Compound & Space group & Functional & Remark & Formation energy [eV per atom] \\
\hline
CsKMg$_2$As$_2$ & P4mm, tetragonal & PBEsol & - & -0.67 \\
SbTe2 & C2/m & PBEsol+D3(BJ) & doubtful: it includes the strain energy of another functional's geometry & 0.00 \\
RbNaOsO$_4$ & I$\bar{4}$, tetragonal & PBEsol & - & -1.35 \\
W$_4$Pd & Fmmm, orthorhombic & r2SCAN & - & 0.08 \\
Sr$_2$MnO$_3$ & Immm, orthorhombic & LDA & doubtful: it includes the strain energy of another functional's geometry & -2.78 \\
Mg$_3$GeN & Pm$\bar{3}$m, cubic & HSE06 & doubtful: it includes the strain energy of another functional's geometry & -0.45 \\
Ta$_2$MoVC$_4$ & Pmm2, orthorhombic & LDA & - & -0.20 \\
SrLaYAg & P4mm, tetragonal & PET-OMat-S (machine-learned potential) & - & -0.11 \\
SrCaSn$_2$O$_6$ & Imm2, orthorhombic & LDA & doubtful: it includes the strain energy of another functional's geometry & -2.63 \\
Ge$_2$AlTaO$_6$ & R$\bar{3}$m, rhombohedral & r2SCAN & - & -2.23 \\
Bi$_4$Se$_4$ICl$_3$ & Cm, monoclinic & PET-MAD-S 1.6+D3(BJ) (machine-learned potential) & - & -0.76 \\
IrNiCuAl & F-43m & RPA@r²SCAN & - & -0.39 \\
BaPdSn2 & R-3m & GAM & - & -0.49 \\
WAgPtNi & I$\bar{4}$m2, tetragonal & HSE06 & - & 0.34 \\
GaAlB2N4 & R3m & LAK & - & -0.81 \\
Ga$_2$Al$_2$NSb$_3$ & R3m, rhombohedral & LDA & doubtful: it includes the strain energy of another functional's geometry & 0.04 \\